First-principles data

Q: What does rev-vdW-DF2 give for CH3CH2CH2CH2 adsorbed on Al-terminated γ-TiAl(110)?
A: The sum of net atomic Bader charges over the adsorbate is -0.76 e, the ΔWF on adsorption, 1.37 nm² per adsorbate is 0.05 eV and the highest harmonic vibrational frequency of the adsorbate is 2996 1/cm.

Q: What does rev-vdW-DF2 give for PH2/RhSi(011) (MnP-type, Si-terminated, axes b < a < c)?
A: The sum of net atomic Bader charges over the adsorbate is 0.07 e, the ΔWF on adsorption, 1.58 nm² per adsorbate is -0.21 eV and the highest harmonic vibrational frequency of the adsorbate is 2327 1/cm.

Task: estimate the rev-vdW-DF2 result for OH adsorbed on Rh(211).
Answer: sum of net atomic Bader charges over the adsorbate -0.42 e, ΔWF on adsorption, 1.07 nm² per adsorbate 0.01 eV and highest harmonic vibrational frequency of the adsorbate 3599 1/cm

Q: What does rev-vdW-DF2 give for TaH2(NH3)Cp2 adsorbed on N-terminated ε-TaN(10-11)?
A: The sum of net atomic Bader charges over the adsorbate is -0.74 e, the ΔWF on adsorption, 1.96 nm² per adsorbate is -0.91 eV and the highest harmonic vibrational frequency of the adsorbate is 3442 1/cm.

Task: estimate the r2SCAN+rVV10 result for RuO4 adsorbed on bare α-Al2O3(0001) (coverage 0.73 per nm², intact) (remark: the gap nearly closes, so it's sensitive to the cell and method).
Answer: adsorbate charge state from Bader charge analysis (net charge, electron gain negative) -1.02 e, change in vacuum level on adsorption 0.09 eV and absolute value of the Hirshfeld magnetic moment on the adsorbate 1.01 μB

Q: What does rev-vdW-DF2 give for CH2C(C)CH2(ads) on Mo(111)?
A: The sum of net atomic Bader charges over the adsorbate is -1.54 e, the ΔWF on adsorption, 1.2 nm² per adsorbate is -0.18 eV and the highest harmonic vibrational frequency of the adsorbate is 3105 1/cm.

Task: estimate the r2SCAN+rVV10 result for HNMe2 adsorbed on α-cristobalite SiO2(101) with 4.9 single silanols per nm² (not dissociated, surface concentration 0.61E14 cm-2).
Answer: adsorbate charge state from Bader charge analysis (net charge, electron gain negative) 0.12 e and change in vacuum level on adsorption -0.48 eV

Q: What does rev-vdW-DF2 give for WF(ads) on W(110)?
A: The sum of net atomic Bader charges over the adsorbate is -0.14 e, the ΔWF on adsorption, 1.14 nm² per adsorbate is 0.42 eV and the highest harmonic vibrational frequency of the adsorbate is 616 1/cm.

Q: What does r2SCAN+rVV10 give for N2 adsorption complex on hydroxylated m-HfO2(-111) (2.3 terminal OH/nm², 2.3 bridging OH/nm², 2.3 H2O/nm²) (not dissociated, surface concentration 0.76E14 cm-2)?
A: The adsorbate charge state from Bader charge analysis (net charge, electron gain negative) is -0.01 e and the change in vacuum level on adsorption is -0.11 eV.

Q: What does r2SCAN+rVV10 give for WOCl4 adsorbed on Ir(111), with a quarter layer of O in fcc hollows (2×2) (coverage 0.98 per nm², intact) (remark: partly dissociated, with a bond stretched by over 18%; at best metastable, as a reacted form is lower in r2SCAN+rVV10; a bond of the surface opens)?
A: The adsorbate charge state from Bader charge analysis (net charge, electron gain negative) is 0.04 e and the ΔΦ_ads is 0.66 eV.

Task: estimate the rev-vdW-DF2 result for CHC/RuSi(110) (CsCl-type, Ru/Si-terminated).
Answer: sum of net atomic Bader charges over the adsorbate -1.14 e, ΔWF on adsorption, 0.97 nm² per adsorbate -0.27 eV and highest harmonic vibrational frequency of the adsorbate 3155 1/cm

Q: What does r2SCAN+rVV10 give for PhSH adsorbed on Si(100)-(2×1), with one Cl on each dimer atom (coverage 0.85 per nm², intact)?
A: The adsorbate charge state from Bader charge analysis (net charge, electron gain negative) is 0.03 e and the change in vacuum level on adsorption is 0.02 eV.

Task: estimate the rev-vdW-DF2 result for CHCHNH on Si-terminated NiSi2(111).
Answer: sum of net atomic Bader charges over the adsorbate -1.37 e, ΔWF on adsorption, 1.15 nm² per adsorbate -0.44 eV and highest harmonic vibrational frequency of the adsorbate 3444 1/cm

Task: estimate the rev-vdW-DF2 result for CH3CCHC(ads) on Ru(10-15).
Answer: sum of net atomic Bader charges over the adsorbate -0.75 e, ΔWF on adsorption, 1.35 nm² per adsorbate -0.28 eV and highest harmonic vibrational frequency of the adsorbate 3013 1/cm

Q: What does rev-vdW-DF2 give for Ru(acac) adsorbed on Al-terminated RuAl(100) (acac: acetylacetonate)?
A: The sum of net atomic Bader charges over the adsorbate is -2.80 e, the ΔWF on adsorption, 1.07 nm² per adsorbate is 0.04 eV and the highest harmonic vibrational frequency of the adsorbate is 3038 1/cm.

Q: What does r2SCAN+rVV10 give for SiH2(NEt2)2 adsorbed on TiN(111), with a full layer of O in the places of the next N, and H on one O in three (coverage 0.62 per nm², intact) (remark: an idealized termination; at best metastable, as a reacted form is lower in r2SCAN+rVV10)?
A: The adsorbate charge state from Bader charge analysis (net charge, electron gain negative) is 0.11 e and the ΔΦ_ads is -0.32 eV.